r2SCAN predicts that tetragonal ZnVHf2 (P4/mmm) has a sizes of spin moments (with spin-orbit coupling, V) of 2.26 μB. r2SCAN+rVV10 predicts that orthorhombic NpI2Cl3 (Imm2) has a sizes of spin moments (with spin-orbit coupling, Np) of 2.24 μB and a sizes of spin moments (with spin-orbit coupling, I) of 0.12 μB. r2SCAN predicts that cubic IrRuTaSc (F-43m) has a sizes of spin moments (with spin-orbit coupling, Ru) of 0.46 μB, a sizes of spin moments (with spin-orbit coupling, Ir) of 0.22 μB and a net spin moment (with spin-orbit coupling) of 0.55 μB per formula unit. r2SCAN+U gives monoclinic HfCr2RbO8 (C2/m) a sizes of spin moments (with spin-orbit coupling, Cr) of 0.44 μB and a net spin moment (with spin-orbit coupling) of 1.00 μB per formula unit. r2SCAN gives orthorhombic Pt4IrFe5 (Pmmm) a sizes of spin moments (with spin-orbit coupling, Fe) of 3.31 μB. r2SCAN predicts that orthorhombic Pt2MnTa (Pmmm) has a sizes of spin moments (with spin-orbit coupling, Ta) of 0.17 μB and a sizes of spin moments (with spin-orbit coupling, Mn) of 3.84 μB. r2SCAN+U gives CuCr2PuO8 (Cmmm) a sizes of spin moments (with spin-orbit coupling, Cu) of 0.83 μB, a sizes of spin moments (with spin-orbit coupling, Cr) of 1.97 μB, a sizes of spin moments (with spin-orbit coupling, Pu) of 2.29 μB and a net spin moment (with spin-orbit coupling) of 4.92 μB per formula unit. r2SCAN+rVV10 predicts that trigonal Mn2SrSb2 (P-3m1) has a sizes of spin moments (with spin-orbit coupling, Mn) of 4.24 μB.